Computed values

Rh2CaGeSi [#129] was studied in HSE, where its calculated band gap equals 0.0 eV.

Within HSE, K2Ni2US4 [C2/m] is found to have a calculated band gap of 1.8 eV.

AlLi5Si2O8 [#5] was studied in r²SCAN, where its calculated band gap equals 5.5 eV.

Ba6AsSe2Br3 [#12] was studied in r2SCAN+rVV10, where its calculated band gap equals 0.0 eV.